Formula & Space group & expt. & Functional & ΔH$_f$ [eV atom⁻¹] \\
\hline
WLu$_2$Ba$_3$O$_9$ & P$\bar{3}$m1 & - & r2SCAN & -3.29 \\
GaCuTeS & Cc & - & r2SCAN & -0.49 \\
B$_2$O$_3$-I & - & formation enthalpy -1272.8 kJ/mol (hexagonal, 298 K) & PBE0 & -2.47 \\
Ni6Pd5Ge6 & Cmm2 & - & r2SCAN & -0.38 \\
MgBa$_2$O$_3$ & Immm & - & r²SCAN+rVV10 & -2.72 \\
Al$_2$Zn$_3$S$_6$ & C2 & - & r2SCAN & -1.10 \\
TaZr$_3$N$_4$ & Pm$\bar{3}$m & - & r2SCAN & -1.68 \\
NaMg14GaS16 & I4/mmm & - & HSE06 & -1.50 \\
Ag4Ir6O19 & I23 & - & r2SCAN & -0.55 \\
NaYMg2S4 & P2/c & - & r2SCAN & -1.88 \\
BeZn$_3$Te$_4$ & Pmn2$_1$ & - & r²SCAN+rVV10 & -0.51 \\
Pr$_3$KC$_2$Te$_3$ & C222$_1$ & - & r²SCAN+rVV10 & -1.14 \\